First-principles data

Q: What does ωB97X-D3(BJ) give for gaseous IrCl(OH)⁻ (triplet, anion of: chloro(hydroxo)iridium)?
A: The zero-point vibrational energy (ZPVE) is 0.353 eV.

Q: What does ωB97X-D3(BJ) give for gaseous SiF2Cl2⁺ (doublet, cation of: dichlorodifluorosilane)?
A: The zero-point vibrational energy (ZPVE) is 0.263 eV, the minimum harmonic frequency ω_min is 157 1/cm and the highest vibrational frequency in the harmonic approximation is 1115 1/cm.

Task: estimate the ωB97X-D3(BJ) result for gaseous C2H5⁻ (singlet, anion of: ethyl radical) (remark: more diffuse functions might bind the anion more; the ion is at best metastable).
Answer: zero-point vibrational energy (ZPVE) 1.584 eV, minimum harmonic frequency ω_min 288 1/cm and highest vibrational frequency in the harmonic approximation 3013 1/cm

Q: What does ωB97X-D3(BJ) give for gaseous SiCl2(NEt2)⁻ (singlet, anion of: dichloro(diethylamido)silicon)?
A: The zero-point vibrational energy (ZPVE) is 3.874 eV.